{"formula": "a Ge dangling bond (backed by two Si and one Ge) near the interface of SiO2 on relaxed Si0.5Ge0.5(001)", "case": "1.4 Å into the Si0.5Ge0.5 from interface 1, total charge 0, reaction: Ge-Cl + H2O → Ge-OH + HCl", "xc": "r2SCAN + transition-state theory with a kT/h prefactor", "remark": "one path at one site in one model; an end point may not be fully relaxed; more than one step, with one saddle converged; not checked against measurements", "log10(k_forward [s⁻¹]), ZPE included, at 125 °C": 3.7, "log10(k_forward [s⁻¹]), ZPE included, at 400 °C": 7.7}
{"formula": "Si dangling bond with three C back bonds near the interface of SiO2 on 4H-SiC{0001} polar faces", "case": "0.8 Å into the 4H-SiC from interface 1, the Si face, (0001), of 4H-SiC against SiO2, total charge 0, reaction: Si-H → bare Si + H on a nearby anion", "xc": "HISS + transition-state theory with a kT/h prefactor", "remark": "one path at one site in one model; the same calculation in HSE06 missed its lab check", "log10(k_forward [s⁻¹]), ZPE included, at 125 °C": -27.8, "log10(k_forward [s⁻¹]), ZPE included, at 400 °C": -10.9}